{"formula": "VWCd2N4", "sg": "P-6m2, hexagonal", "xc": "revTPSS", "calculated band gap [eV]": 0.00}
{"formula": "Mn5Si2Al", "sg": "I4/mmm", "xc": "rVV10", "volume per atom [Å³ per atom]": 11.5}
{"formula": "Al3FeZr2", "sg": "R-3m, rhombohedral", "case": "collinear uudd ordering", "xc": "LDA", "magnetization M [μB/atom]": 0.00}
{"formula": "Ni2IrRu7", "sg": "P3m1, trigonal", "xc": "PET-OMat-S (machine-learned potential)", "lowest Γ-point phonon frequency excluding acoustic modes (imaginary reported as negative) [cm^-1]": 48.33}
{"formula": "RuMoSi", "sg": "P-6m2, hexagonal", "case": "fixed MoRuGe cell", "xc": "r2SCAN", "Debye temperature from elastic constants [K]": 415.2}
{"formula": "NiFe5Cr", "sg": "R3m, rhombohedral", "xc": "r2SCAN", "remark": "doubtful", "mean density of states in a window of roughly ±0.2 eV centred on E_F [states/eV per atom]": 0.971, "spin polarisation near the Fermi level [%]": -43.97, "largest local magnetic moment (spin contribution) [μB]": 2.974}
{"formula": "AlGaNi2CoFeNb2", "sg": "Pmm2, orthorhombic", "xc": "SevenNet-0 (machine-learned potential)", "volume per atom [Å³ per atom]": 13.3}
{"formula": "NO (nitrogen monoxide)", "sg": "P21/c, monoclinic", "xc": "rev-vdW-DF2", "average electron effective mass [m_e]": 2.90}
{"formula": "Pd2Ti5", "sg": "I4/mmm, tetragonal", "xc": "PBEsol", "volume per atom [Å³ per atom]": 15.8}
{"formula": "Pt2SnTiS8", "sg": "C2/m, monoclinic", "case": "+1.6% strain along [001], no Poisson relaxation", "xc": "r2SCAN", "strain energy [meV per atom]": 1.321, "axial stress under uniaxial loading (tensile positive) [GPa]": 1.390}
{"formula": "Cs2Cd2AsBi", "sg": "P4mm, tetragonal", "xc": "HSE06", "remark": "doubtful", "calculated direct gap E_g,dir [eV]": 0.417}
{"formula": "Zr2GeSiO8", "sg": "I-4", "xc": "r2SCAN", "ρ_calc [g cm⁻³]": 5.583, "average nearest-neighbour interatomic distance [angstrom]": 1.785, "lattice parameter a [angstrom]": 4.812, "c-axis lattice parameter [angstrom]": 10.56, "average nearest-neighbor distance at the 8-coordinate Zr site [angstrom]": 2.212}
{"formula": "NiCuO2", "sg": "C2/m, monoclinic", "case": "parallel spins", "experiment": "NiCuO2 (phase not stated): band gap = 2.4 eV (sol-gel film on p-Si)", "xc": "LDA+U", "calculated band gap [eV]": 0.98}
{"formula": "Mo7Ta", "sg": "P4/mmm, tetragonal", "xc": "EAM (force field)", "second-order elastic constant C44 [GPa]": 110.5, "ν_VRH": 0.304, "polycrystalline longitudinal elastic wave velocity v_l [km/s]": 6.093, "polycrystalline shear wave velocity [km/s]": 3.235, "Debye temperature from elastic constants [K]": 428.4}
{"formula": "Na2Cu2CaBi2", "sg": "R-3m", "xc": "r2SCAN", "second-order elastic constant C33 [GPa]": 44.00, "second-order elastic constant C44 [GPa]": 19.33, "ν_VRH": 0.225, "polycrystalline longitudinal elastic wave velocity v_l [km/s]": 3.385, "polycrystalline shear wave velocity [km/s]": 2.017, "Debye temperature from elastic constants [K]": 228.1}
{"formula": "NbMn2MgO6", "sg": "P1, triclinic", "xc": "HSE12", "bulk modulus [GPa]": 159}